Simulation summary

[r²SCAN] YHf2TaO8 in I-4m2, #119: formation energy per atom = -3.27 eV atom⁻¹
[GGA-PBEsol] ZrGe2N4 in R3m, #160: arithmetic mean of the Voigt and Reuss shear moduli = 76.02 GPa, polycrystalline Young's modulus (Hill) = 200.8 GPa, second-order elastic constant C11 = 321.6 GPa, second-order elastic constant C12 = 155.4 GPa, second-order elastic constant C13 = 126.4 GPa
[r2SCAN+D3(BJ)] CdSnO3 (cadmium metastannate) in P21/m, #11: formation energy per atom = -1.57 eV atom⁻¹
[LAK] Ag2Zn in I4/mmm, #139, under biaxial strain of +2.4% in the (100) plane, other dimensions fixed: computed energy band gap = 0.00 eV
[r2SCAN+rVV10+SOC] Ti2TaMoNb2C6 in C2, #5, -1.5% isotropic strain within the (001) plane: density of states N(E) averaged over approximately E_F ± 0.4 eV = 0.315 states/eV per atom, total energy per atom referenced to zero strain = 9.866 meV/atom, direction-averaged in-plane stress σ_ip (positive for tension) = -10.11 GPa
[TM] LiHfRhSi in F-43m, #216 (remark: doubtful): m_e* = 1.19 m₀
[GGA-PBEsol] Cd2HgZnSe4 in Cm, #8: formation energy per atom = -0.49 eV atom⁻¹
[SCAN0] HP-clinoenstatite magnesium metasilicate, -2.25% isotropic strain within the (001) plane: computed minimum direct band gap = 8.046 eV [measured: unstrained MgSiO3 (enstatite, Pbca): band gap = 8.8 eV (300 K, normal-incidence specular reflectance)]
[HSE] Nb2VRh in P4/mmm, #123, +3% isotropic strain within the (001) plane: lowest Γ-point phonon frequency excluding acoustic modes (imaginary reported as negative) = 61.85 cm^-1
[HSE12s] Ti2MoAl5 in Pmmm, #47: lowest Γ-point phonon frequency excluding acoustic modes (imaginary reported as negative) = 167.2 cm^-1
[HSE] Fr2NaBiH2F4 in I4/mmm, #139: elastic Debye temperature θ_D = 184.7 K
[GGA-PBEsol] HfNb3C4 in Pm-3m: cell volume per atom = 11.3 Å³ per atom